crystal & symmetry & case & theory & remark & result \\
\hline
KYF$_4$ & R$\bar{3}$m & +4.5% shear strain between [0001] and [1-100] & DFT-PBE & - & energy relative to the unstrained cell 2.600 meV/atom; shear stress 1.094 GPa \\
Cd$_5$Hg$_2$SeTe$_6$ & Imm2 & +3% biaxial strain in the (001) plane & PET-OMAD-S+D3(BJ) (machine-learned potential) & - & energy relative to the unstrained cell 5.414 meV/atom; mean in-plane stress, positive in tension 0.892 GPa \\
Cs$_3$BiSbBr$_9$ & P3m1 & -1.2% uniaxial strain along [1-100] & DFT-PBE & - & energy relative to the unstrained cell 0.228 meV/atom; uniaxial stress, positive in tension -0.133 GPa \\
ordered In$_{0.5}$Ga$_{0.5}$Sb & P3m1 & -2% biaxial strain in the (10-10) plane & PET-MAD-S 1.6 (machine-learned potential) & - & energy relative to the unstrained cell 7.206 meV/atom; mean in-plane stress, positive in tension -1.882 GPa \\
Sc$_5$AlN$_6$ & C2/m & -2% biaxial strain in the (001) plane & SevenNet-0 (machine-learned potential) & - & energy relative to the unstrained cell 11.04 meV/atom; mean in-plane stress, positive in tension -8.354 GPa \\
W2SSeTe2 & P3m1 & +3% biaxial strain in the (0001) plane & r2SCAN+D3(BJ) & - & energy relative to the unstrained cell 24.22 meV/atom; mean in-plane stress, positive in tension 5.625 GPa \\
CuIn$_5$Se$_8$ & P$\bar{4}$2m & +1% biaxial strain in the (001) plane & PET-OMAD-S (machine-learned potential) & - & energy relative to the unstrained cell 0.704 meV/atom; mean in-plane stress, positive in tension 0.409 GPa \\
BiCoS$_3$ & P4mm & -2% uniaxial strain along [001] & PET-OMat-S (machine-learned potential) & doubtful: it relaxed to a cell whose proportions differ from the given one's by over 8% & energy relative to the unstrained cell 0.866 meV/atom; uniaxial stress, positive in tension -0.736 GPa \\
matlockite (PbFCl) & P4/nmm & -3% uniaxial strain along [001] & PET-OMAD-S (machine-learned potential) & - & energy relative to the unstrained cell 2.264 meV/atom; uniaxial stress, positive in tension -1.232 GPa \\
NaMg$_{14}$V & P$\bar{6}$m2 & -0.8% biaxial strain in the (0001) plane & MACE-MPA-0 (machine-learned potential) & - & energy relative to the unstrained cell 0.704 meV/atom; mean in-plane stress, positive in tension -0.631 GPa \\
Ag$_2$InGaS$_4$ & I$\bar{4}$ & -0.8% uniaxial strain along [001] & DFT-PBE & - & energy relative to the unstrained cell 0.151 meV/atom; uniaxial stress, positive in tension -0.233 GPa \\
Pb$_2$SiGeN$_4$ & P3m1 & +2% biaxial strain in the (0001) plane, other dimensions held & PET-OMat-S+D3(BJ) (machine-learned potential) & - & energy relative to the unstrained cell 11.12 meV/atom; mean in-plane stress, positive in tension 5.406 GPa \\
Ta$_2$O$_5$ & Pmmn & +0.75% biaxial strain in the (100) plane & SevenNet-0+D3(BJ) (machine-learned potential) & doubtful & energy relative to the unstrained cell 1.725 meV/atom; mean in-plane stress, positive in tension 2.493 GPa \\
BiSbSeTe$_2$ & P2$_1$/m & +2.4% uniaxial strain along [100] & PBE+D3(BJ) & - & energy relative to the unstrained cell 2.959 meV/atom; uniaxial stress, positive in tension 1.294 GPa \\
InN & - & -1.5% biaxial strain in the (10-10) plane & PET-OMat-S (machine-learned potential) & - & energy relative to the unstrained cell 4.771 meV/atom; mean in-plane stress, positive in tension -3.188 GPa \\
ZrTiSnSe$_6$ & - & ultrathin sheet, +1.2% biaxial strain in its plane & DFT-PBEsol & - & energy relative to the unstrained cell 2.704 meV/atom; mean in-plane stress, positive in tension 0.885 N/m \\